Calculations on orthorhombic In3LaCa2 (No. 65) with DFT-r2SCAN yield a lanthanum electric field gradient (Vzz) of -2.40 ×10²¹ V/m², a La quadrupolar asymmetry parameter ηQ of 0.55, a modulus of the lanthanum nuclear quadrupole coupling e²Qq/h of 11.9 MHz and a highest nuclear quadrupole resonance frequency of lanthanum of 2.48 MHz.
Calculations on triclinic O2Pd2H3F12 (No. 2) with r2SCAN+rVV10 yield a mean Pd Bader volume of 10.4 Å³, a mean O Bader volume of 10.8 Å³, a mean H Bader volume of 0.8 Å³ and a mean F Bader volume of 14.3 Å³.
Calculations on tetragonal NpAcLaN4 (No. 107) with DFT-r2SCAN yield a Np-site μ_spin magnitude (incl. SOC) of 1.09 μ_B.
Calculations on orthorhombic Co2Te3O10Se (No. 62) with r2SCAN+U shifted to the HSE06 gap yield a lowest photon energy with direct absorption coefficient α_dir ≥ 1 μm⁻¹ of 3.85 eV, a theoretical onset–gap separation (E_onset − E_gap) of 0.06 eV, a lowest photon energy with direct absorption coefficient α_dir ≥ 10 μm⁻¹ of 4.17 eV, an optical absorption coefficient for vertical transitions at a wavelength of 589 nm of 0.00 per μm and a theoretical maximum power conversion efficiency of a 0.5 μm thick solar cell from direct absorption of 0.2 %.